First-principles data

Compound	Space group	Case	Method	Remark	Result
tetragonal bismuth oxyselenide (Bi2O2Se)	I4/mmm	-	r2SCAN	-	lowest ω_opt(Γ) (< 0 if imaginary) 15.75 cm-1
AgCuZnGeSe4	I-4	on the lattice of AgCuZnSnSe4	r2SCAN	-	theoretical VBM–CBM gap 0.19 eV
tetragonal CoH2Ti2	I4/mmm	-	PBEsol	-	polycrystalline transverse sound velocity 3.379 km/s; Debye temperature ΘD from the average sound velocity 537.3 K
PtRuCuAl3	Pmm2	-	PBEsol	-	lowest ω_opt(Γ) (< 0 if imaginary) 109.2 cm-1; λ 0.312; electron mean free path at room temperature 6.844 nm
orthorhombic CaCdCu4O6	Pmm2	under biaxial strain of +3% in the (100) plane, other dimensions fixed	r2SCAN	-	average nearest-neighbor distance 1.947 angstrom; largest Cu–ligand distance in the first coordination shell 2.027 angstrom
K2NiF4-type Ca2SiO4	I4/mmm	-	r2SCAN	without LO-TO splitting	highest-frequency Γ mode without LO–TO splitting 744 cm-1
monoclinic AgCuRb2Se4Zn2	C2/m	-	PBEsol	doubtful: the cell and its end members may not have kept one structure	mixing energy relative to RbAgZnSe2 and RbCuZnSe2 in the Cmme structure -0.707 meV/atom
cubic LiPd7	Fm-3m	lattice parameters set to Pd7Ni values	HSE06	-	mean density of states in a window of roughly ±0.2 eV centred on EF 1.163 states/eV per atom
trigonal ordered Mg0.5Hg0.5S	P3m1	+2.25% uniaxial strain parallel to [1-100]	DD-RSH-CAM	-	theoretical lowest direct bandgap 1.968 eV
orthorhombic AlCuHf	Immm	-	vdW-DF2	-	mean density of states in a window of roughly ±0.2 eV centred on EF 0.728 states/eV per atom
half-Heusler TiIrAs	F-43m	+0.5% biaxial strain in the (001) plane	LDA	-	theoretical lowest direct bandgap 0.920 eV
monoclinic F4InY	C2/c	lattice parameters set to ScInF4 values	HSE06	-	theoretical lowest direct bandgap 3.033 eV